First-principles data

[DFT (LDA)] cerium nickel germanide (CeNi2Ge2) in I4/mmm, #139, Ga dopant on a Ge site (Ga_Ge), with 25% gallium: N(E) within ~0.4 eV of EF = 1.961 states/eV per atom
[DFT-PBE] ordered CdTe0.25S0.75 in Pm-3m, #221: N(E) within ~0.4 eV of EF = 0.147 states/eV per atom
[DFT-PBEsol] ruthenium iridium silicide (RuIrSi2) in P4/mmm, #123, Ni dopant on an Ir site (Ni_Ir), sublattice concentration 1/8: N(E) within ~0.4 eV of EF = 0.573 states/eV per atom
[GFN1-xTB (tight binding)] Ge11C in P3m1, #156: N(E) within ~0.4 eV of EF = 0.154 states/eV per atom
[LDA (VWN)] Co3Pt2Cu3Al8 intermetallic in Pmm2, #25: N(E) within ~0.4 eV of EF = 0.413 states/eV per atom, spin polarisation of the electronic states near the Fermi level = 0.34 %, maximum local spin moment = 0.307 Bohr magnetons
[DFT-PBE] CoNi4Cu in Cm: N(E) within ~0.4 eV of EF = 1.350 states/eV per atom, spin polarisation of the electronic states near the Fermi level = -68.70 %, maximum local spin moment = 1.765 Bohr magnetons, energy of mixing ΔE_mix (reference states: Co5Cu and Ni5Cu, both in space group Cm) = -5.222 meV atom⁻¹
[DFT-PBE] Hf12CoAgBi4 intermetallic in P-62m, #189: N(E) within ~0.4 eV of EF = 0.600 states/eV per atom, energy of mixing ΔE_mix (reference states: Hf6CoBi2 and Hf6AgBi2, both in space group P-62m) = -28.98 meV atom⁻¹
[DFT-r2SCAN] La2Pd5Au5 intermetallic in P-3m1, #164: N(E) within ~0.4 eV of EF = 0.392 states/eV per atom
[DFT-PBEsol] yttrium titanium silicide (YTiSi) in P4/nmm, #129, Al dopant on a Si site (Al_Si), with 25% aluminum: N(E) within ~0.4 eV of EF = 1.164 states/eV per atom
[rev-vdW-DF2] calcium copper phosphide (Ca2Cu6P5) in Fmmm, #69: N(E) within ~0.4 eV of EF = 0.207 states/eV per atom
[DFT-PBE] HfTaTe4 in P-3m1, neutral Hf vacancy, 24-atom cell: N(E) within ~0.4 eV of EF = 0.622 states/eV per atom
[DFT-PBE] PtGa2 intermetallic in I4/mmm, #139, ε_biaxial = -0.8%, strain plane (001): N(E) within ~0.4 eV of EF = 0.408 states/eV per atom
[DFT-PBE] Ti2CSi in Pmm2, #25, neutral vacant Si site (Va_Si), +0.8% biaxial epitaxial strain on (001) (ordered-phase indexing), 32-atom simulation cell: N(E) within ~0.4 eV of EF = 0.693 states/eV per atom
[GFN1-xTB (tight binding)] SnGe10Si in Pm, #6, neutral vacant Ge site (Va_Ge) (site 10 of 10), 24 atoms per supercell: N(E) within ~0.4 eV of EF = 0.305 states/eV per atom
[DFT-PBEsol] lithium iron nickel oxide (Li2FeNiO4) in I-4m2, #119 (remark: doubtful): N(E) within ~0.4 eV of EF = 0.530 states/eV per atom, spin polarisation of the electronic states near the Fermi level = -39.95 %
[PBE+D3(BJ)] LaSbTe in P4/nmm, #129, neutral Te self-interstitial (Te_i), 24 atoms per supercell (remark: doubtful): N(E) within ~0.4 eV of EF = 0.366 states/eV per atom